Al5 Ta3 (Cmmm)
functional: GAM
lowest optical phonon at the zone centre (negative if imaginary): 99.20 cm⁻¹

Ti2ZnPb (P4/mmm)
functional: GGA-PBEsol
remark: without LO-TO splitting
top optical phonon: 278 cm-1

Fe3 Ge2 Sn1 (P6/mmm)
functional: HSE06 hybrid DFT
density of states within about 0.2 eV of the Fermi level: 0.294 states/eV per atom
spin polarisation near the Fermi level: -3.27 %
largest spin moment on one atom: 2.906 μB

Sc2PBi (P63/mmc), +1% biaxial strain in the (11-20) plane
functional: r2SCAN meta-GGA
remark: without LO-TO splitting
top optical phonon: 301 cm-1